DFT results

[r2SCAN+rVV10] Cs2HgNiCl6 (Fm-3m): density = 4.68 g/cm³, cohesive energy = 3.07 eV/atom